Formula	Method	Electron band mass [m₀]	expt.
AlAs	PBE+D3	0.33	electron mass = 0.34 m_e (300 K, density-of-states, per valley)